Computed values

LAK on r2SCAN geometries gives a Zn atom (bonded to 4 O; 3.66 Å from the defect) at interstitial H (charge -1; as H on metal; nearest metals Zn at 1.6 Å, Zn at 1.7 Å, Zn at 2.9 Å, Zn at 3.2 Å and Zn at 3.2 Å) in amorphous InZnO_x (In/Zn = 1/5) (remark: such values missed their lab check; a learned potential made the glass; usually not the lowest form at this charge; includes a lasting rearrangement of the glass) an electric quadrupole interaction constant C_Q(⁶⁷Zn) of 17.0 MHz.
optB88-vdW on rev-vdW-DF2 geometries predicts that an ordered monolayer of the thiol C4H10S (R-SH → RS* + ½ H2, R = butyl) on pristine RuAl(110) (3.19 × 10¹⁴ molecules/cm², 2 per cell) (remark: this kind of calculation missed its lab check; r2SCAN+rVV10's magnetism here may be an artefact; such changes were mostly too negative; noisy by about 0.05 eV) has a ΔΦ of -1.13 eV.
r2SCAN on r2SCAN+rVV10 geometries predicts that a surface W atom (bonded to H and 10 W, and to C of the adsorbate; level with the adsorbate-free surface's top heavy atom; one of 3 alike) beside the adsorbed product of the step C5H5* → C5H4* + H* (earlier: Cp is adsorbed alone) on pristine W(110) (adsorption density 0.88 nm⁻²) (remark: the product may have lower forms) has a Bader atomic charge q(W) in the electronic ground state of 0.10 e, a final-state Bader charge of W, including the core-hole charge of -0.47 e and a spread of initial-state W 4f7/2 binding-energy shifts over like sites (maximum minus minimum) of 0.19 eV.
r2SCAN+rVV10 predicts that the band of the bend of CH bonded to two C and Hf (mixed with the C-C stretch of CH bonded to two C and Hf; the highest in wavenumber of 6 such; 4 modes per cell) at the reacting site after the step O-H* + HfCp2Cl2 → O-Hf(C5H5)2Cl* + HCl on hydroxylated m-HfO₂(1̄11) (2.3 terminal OH and 2.3 μ-OH per nm²) (lateral cell size 1.3 nm²) (remark: such values missed their lab check in r2SCAN+rVV10; the product may have lower forms) has a ν̃_harm of the band's lowest-wavenumber component of 1466 cm⁻¹ and a highest harmonic frequency in the band of 1479 cm⁻¹.